{"formula": "Fe3Ge", "sg": "Pm-3m, #221", "case": "↑↑↓ spin order", "xc": "PBEsol", "avg. NN distance rNN [Å]": 2.534}
{"formula": "TlYbBr3", "sg": "Pm-3m, #221", "xc": "WC", "speed of sound (longitudinal, polycrystalline) [km/s]": 2.428, "vt (polycrystal) [km/s]": 1.269, "Debye temperature from elastic constants [K]": 129.5}
{"formula": "La4CuO7", "sg": "C2/m, #12", "case": "+1.6% [100] uniaxial strain", "xc": "r2SCAN", "calculated band-gap energy [eV]": 0.00}
{"formula": "Co3Pd2Pt3", "sg": "P3m1, #156", "xc": "MACE-MPA-0 (machine-learned potential)", "remark": "without LO-TO splitting", "ω_max(Γ) [cm⁻¹]": 233}
{"formula": "MgMn2C", "sg": "R3m, #160", "xc": "PBEsol+SOC", "net magnetization [Bohr magnetons per atom]": 1.02}
{"formula": "TaNbC2", "sg": "P-6m2", "xc": "r2SCAN", "formation energy per atom [eV per atom]": -0.60}
{"formula": "Hf2TiPd2Ni2Sb4", "sg": "Pm, #6", "case": "at 16 GPa", "xc": "SCAN", "electronic density of states near the Fermi level (within about 0.4 eV) [states/eV per atom]": 0.348}
{"formula": "K2LaNb5O15", "sg": "P4/mbm, #127", "case": "-2.4% (001) biaxial strain", "xc": "PBEsol", "electron band mass [mₑ]": 0.69}
{"formula": "Au9AgIn2", "sg": "I4/mmm, #139", "case": "I4/mmm configuration, 67% heteroatomic pairs", "xc": "SevenNet-0 (machine-learned potential)", "G_Hill [GPa]": 3.75, "Young's modulus E in the Hill approximation [GPa]": 11.12, "highest Γ-point phonon frequency of the simulation cell [cm⁻¹]": 116.4, "E − E(P4/mmm ordering) [meV/atom]": -8.063, "polycrystalline Poisson's ratio ν (Hill average)": 0.484, "speed of sound (longitudinal, polycrystalline) [km/s]": 2.772}
{"formula": "1T-niobium ditelluride", "xc": "OFR2", "remark": "doubtful: it includes the strain energy of another functional's geometry", "relative total energy (C2/m phase taken as zero) [meV/atom]": 36.67}
{"formula": "rock salt indium phosphide", "sg": "Fm-3m, #225", "case": "at 1 GPa", "xc": "r2SCAN", "bulk modulus B [GPa]": 89, "experiment": "InP (NaCl, Fm-3m): bulk modulus 130 GPa (high-pressure phase, extrapolated to zero pressure, ADXD)"}
{"formula": "InBN2", "sg": "R3m, #160", "xc": "PET-OMAD-S (machine-learned potential)", "lowest zone-center optical phonon frequency (negative if imaginary) [cm⁻¹]": 192.8}
{"formula": "HfAgF6", "sg": "P4/mmm", "case": "P4/mmm order with 67% unlike pairs", "xc": "PET-OMAD-S (machine-learned potential)", "E − E(Fm-3m ordering) [meV/atom]": -35.14}
{"formula": "Li2CaAg2As2", "sg": "R-3m, #166", "case": "-0.75% [0001] uniaxial strain", "xc": "r2SCAN", "strain averaged over the two transverse directions [%]": 0.072}
{"formula": "Al2NbW5", "sg": "Cmmm, #65", "xc": "HSE06", "formation energy per atom [eV per atom]": 0.13}
{"formula": "TiSn3Se8", "sg": "P-3m1", "xc": "r2SCAN+rVV10", "calculated minimum direct energy gap [eV]": 0.552}
{"formula": "Mo4AlGeC2", "sg": "P-6m2, #187", "case": "+2.4% biaxial strain in (10-10), no Poisson relaxation", "xc": "HSEsol", "electronic density of states near the Fermi level (within about 0.2 eV) [states/eV per atom]": 0.457, "energy relative to the unstrained structure [meV/atom]": 24.44, "average in-plane normal stress (+ tensile, − compressive) [GPa]": 11.86}
{"formula": "Mn2Co3Pt4Ni3", "sg": "P2/m, #10", "case": "+4.5% (001) biaxial strain", "xc": "r2SCAN", "net magnetization [Bohr magnetons per atom]": 1.43}
{"formula": "InCrBF6", "sg": "P1", "case": "spins up-up-down", "xc": "HSE06", "maximum local spin moment [Bohr magnetons]": 3.676, "ΔE relative to the FM-initialised state [meV per Cr atom]": -0.053}
{"formula": "TaRh", "sg": "Pmma", "xc": "TPSS", "remark": "doubtful: it includes the strain energy of another functional's geometry", "formation energy per atom [eV per atom]": -0.43}
{"formula": "NbCo3NiAg", "sg": "Cm, #8", "case": "Cm configuration, 33% heteroatomic pairs", "xc": "PBEsol", "formation energy per atom [eV per atom]": -0.05}
{"formula": "CS14", "sg": "R-3m", "case": "at 1.5 GPa", "xc": "r2SCAN+D3(BJ)", "lowest zone-center optical phonon frequency (negative if imaginary) [cm⁻¹]": 36.26}
{"formula": "MgGaB4", "sg": "Immm, #71", "xc": "MACE-MPA-0 (machine-learned potential)", "lowest zone-center optical phonon frequency (negative if imaginary) [cm⁻¹]": 11.79}
{"formula": "VPt3Se6Te2", "sg": "P3m1, #156", "case": "+2% [11-20] uniaxial strain", "xc": "r2SCAN", "net magnetization [Bohr magnetons per atom]": 0.13}